r2SCAN predicts that orthorhombic IrPt2Zn3 in Cmmm has an average QTAIM atomic volume of Ir of 17.9 Å^3, an average QTAIM atomic volume of Pt of 18.1 Å^3 and an average QTAIM atomic volume of Zn of 9.7 Å^3. r²SCAN+rVV10 gives monoclinic UO2(H2AsO4)2·H2O in C2/c an average QTAIM atomic volume of U of 14.4 Å^3, an average QTAIM atomic volume of H of 1.5 Å^3, an average QTAIM atomic volume of As of 7.6 Å^3 and an average QTAIM atomic volume of O of 15.4 Å^3. r²SCAN+rVV10 predicts that tetragonal Ca3LaTe4 in I4/mmm has an average QTAIM atomic volume of Ca of 14.9 Å^3, an average QTAIM atomic volume of La of 24.0 Å^3 and an average QTAIM atomic volume of Te of 47.5 Å^3. r²SCAN+rVV10 predicts that orthorhombic BPS4 in P222 has an average QTAIM atomic volume of B of 3.8 Å^3, an average QTAIM atomic volume of P of 10.7 Å^3 and an average QTAIM atomic volume of S of 28.3 Å^3. r2SCAN gives monoclinic La8NiAg2 in C2/m an average QTAIM atomic volume of La of 29.8 Å^3, an average QTAIM atomic volume of Ni of 28.6 Å^3 and an average QTAIM atomic volume of Ag of 33.7 Å^3. r²SCAN+rVV10 gives rhombohedral Rb3K2CuAs2 in R-3m an average QTAIM atomic volume of Rb of 29.3 Å^3, an average QTAIM atomic volume of K of 22.9 Å^3, an average QTAIM atomic volume of Cu of 23.1 Å^3 and an average QTAIM atomic volume of As of 48.9 Å^3. r2SCAN predicts that orthorhombic Mg5TiO4(BO3)2 in Pmc2_1 has an average QTAIM atomic volume of Mg of 4.6 Å^3, an average QTAIM atomic volume of Ti of 7.0 Å^3, an average QTAIM atomic volume of B of 1.6 Å^3 and an average QTAIM atomic volume of O of 13.9 Å^3. r2SCAN gives monoclinic Y4Ni2Ag5 in P2/m an average QTAIM atomic volume of Y of 16.1 Å^3, an average QTAIM atomic volume of Ni of 19.2 Å^3 and an average QTAIM atomic volume of Ag of 25.9 Å^3. r2SCAN predicts that CuIn5 in I4/mcm has an average QTAIM atomic volume of Cu of 16.5 Å^3 and an average QTAIM atomic volume of In of 24.7 Å^3. r2SCAN gives hexagonal HfAlB4 in P6/mmm an average QTAIM atomic volume of Hf of 11.8 Å^3, an average QTAIM atomic volume of Al of 4.2 Å^3 and an average QTAIM atomic volume of B of 9.8 Å^3. r²SCAN+rVV10 predicts that triclinic C24H22Cu2I2N4 in P-1 has an average QTAIM atomic volume of N of 12.3 Å^3, an average QTAIM atomic volume of H of 6.3 Å^3, an average QTAIM atomic volume of Cu of 17.1 Å^3, an average QTAIM atomic volume of C of 9.8 Å^3 and an average QTAIM atomic volume of I of 47.6 Å^3. r2SCAN predicts that orthorhombic Ti3Nb13 in Amm2 has an average QTAIM atomic volume of Ti of 12.8 Å^3 and an average QTAIM atomic volume of Nb of 19.0 Å^3. r2SCAN predicts that orthorhombic TmPd2Si in Pnma has an average QTAIM atomic volume of Tm of 14.7 Å^3, an average QTAIM atomic volume of Pd of 19.6 Å^3 and an average QTAIM atomic volume of Si of 14.2 Å^3. r2SCAN predicts that Bi5Nb2O12 in C2/m has an average QTAIM atomic volume of Bi of 18.3 Å^3, an average QTAIM atomic volume of Nb of 9.6 Å^3 and an average QTAIM atomic volume of O of 14.5 Å^3. r²SCAN+U gives SnV5(PO4)6 in P1 an average QTAIM atomic volume of Sn of 9.6 Å^3, an average QTAIM atomic volume of V of 9.0 Å^3, an average QTAIM atomic volume of P of 2.8 Å^3 and an average QTAIM atomic volume of O of 15.1 Å^3. r²SCAN+rVV10 predicts that tetragonal Ba4MnSb4 in P4_2/nmc has an average QTAIM atomic volume of Ba of 31.3 Å^3, an average QTAIM atomic volume of Mn of 15.9 Å^3 and an average QTAIM atomic volume of Sb of 53.8 Å^3. r2SCAN predicts that Fe6NiP4 in P-6m2 has an average QTAIM atomic volume of Fe of 9.8 Å^3, an average QTAIM atomic volume of Ni of 10.8 Å^3 and an average QTAIM atomic volume of P of 13.9 Å^3. r2SCAN gives tetragonal Mo2RhPd in P4/mmm an average QTAIM atomic volume of Mo of 13.8 Å^3, an average QTAIM atomic volume of Rh of 15.3 Å^3 and an average QTAIM atomic volume of Pd of 16.0 Å^3. r2SCAN predicts that La2Ni5Zn5 in Pmmm has an average QTAIM atomic volume of La of 21.0 Å^3, an average QTAIM atomic volume of Ni of 15.2 Å^3 and an average QTAIM atomic volume of Zn of 14.0 Å^3. r2SCAN predicts that HfVCo in Imma has an average QTAIM atomic volume of Hf of 14.4 Å^3, an average QTAIM atomic volume of V of 12.8 Å^3 and an average QTAIM atomic volume of Co of 16.5 Å^3. r2SCAN predicts that CsTlSc2S4 in P-6m2 has an average QTAIM atomic volume of Cs of 32.3 Å^3, an average QTAIM atomic volume of Tl of 28.3 Å^3, an average QTAIM atomic volume of Sc of 10.3 Å^3 and an average QTAIM atomic volume of S of 28.8 Å^3. r2SCAN gives tetragonal Cu2AuGeSe4 in I-42m an average QTAIM atomic volume of Cu of 14.8 Å^3, an average QTAIM atomic volume of Au of 25.6 Å^3, an average QTAIM atomic volume of Ge of 16.7 Å^3 and an average QTAIM atomic volume of Se of 26.7 Å^3. r²SCAN+rVV10 gives C12H8N2O4Se in C2/c an average QTAIM atomic volume of C of 10.6 Å^3, an average QTAIM atomic volume of H of 5.9 Å^3, an average QTAIM atomic volume of O of 15.4 Å^3, an average QTAIM atomic volume of N of 7.1 Å^3 and an average QTAIM atomic volume of Se of 27.6 Å^3. r2SCAN predicts that Mn4Pt15Zn in P4/mmm has an average QTAIM atomic volume of Mn of 9.5 Å^3, an average QTAIM atomic volume of Pt of 16.7 Å^3 and an average QTAIM atomic volume of Zn of 9.8 Å^3.